Simulation summary

Q: What does DFT (PBEsol) give for BaCa3O4 [Pm-3m] (remark: doubtful: two programs disagree under PBEsol)?
A: The mixing energy relative to BaO and CaO in the Fm$\bar{3}$m structure is 185.0 meV atom⁻¹.

Task: estimate the PET-OMAD-S (machine-learned potential) result for Ba1 Ca1 O2 [P4/mmm] (remark: doubtful: the cell and its end members may not have kept one structure).
Answer: mixing energy relative to BaO and CaO in the Fm$\bar{3}$m structure 199.2 meV atom⁻¹